Computed values

Crystal & Symmetry & Case & Theory & Wire-grid polarization extinction ratio (PER) at 248 nm [dB] & WGP transmittance T at λ = 248 nm [%] \\
\hline
orthorhombic BaBi₃IO₄Se & Pmn2₁, No. 31 & - & Meep, on r2SCAN with the gap of HSE06 & 40.0 & 43 \\
tetragonal Ba₂O₄Y & I4/mmm, No. 139 & - & Meep, on r2SCAN & 0.6 & 98 \\
Ba2Bi6O8Se3 & P-4m2 & gap: HSE06, wavelength: 248, period: 100, width: 30, height: 150 & Meep, on r2SCAN with the gap of HSE06 & 31.4 & 44 \\